Crystal	Symmetry	Theory	Result	measured
AlB2-type ZrB₂	#191	r2SCAN	density 6.07 g/cm³; energy above competing phases -279 meV/atom; cohesive energy 7.09 eV/atom; states at Fermi level 0.09 per eV per atom	density 6.08 g/cm³, cohesive energy 7.11 eV per atom (hexagonal, atomization energy from thermochemical data at 298 K)
K2SO4	Pnma	r2SCAN	density 2.69 g/cm³; energy above competing phases -201 meV/atom; cohesive energy 4.34 eV/atom	density 2.66 g/cm³ (arcanite, 298 K)
Be2 Cu1 Ni1	#123	r2SCAN	density 6.37 g/cm³; energy above competing phases 11 meV/atom; cohesive energy 4.31 eV/atom; states at Fermi level 0.31 per eV per atom	-
monoclinic Mg₂NiH₄	-	r²SCAN+rVV10	density 2.80 g/cm³; energy above competing phases -53 meV/atom; cohesive energy 2.86 eV/atom	density 2.685 g/cm³
Te3 Zr1	#11	r²SCAN+rVV10	density 6.64 g/cm³; energy above competing phases -15 meV/atom; states at Fermi level 0.29 per eV per atom	density 6970 kg/m³
Ac1 Cl4 Li1	#88	r²SCAN+rVV10	density 4.02 g/cm³; energy above competing phases 30 meV/atom; cohesive energy 4.44 eV/atom	-
Ga1 Li5 Pd2	#115	PBEsol	density 4.71 g/cm³; states at Fermi level 0.32 per eV per atom	-
K2 Si1 Te3	#2	r2SCAN	density 3.50 g/cm³; energy above competing phases 8 meV/atom; cohesive energy 2.99 eV/atom	-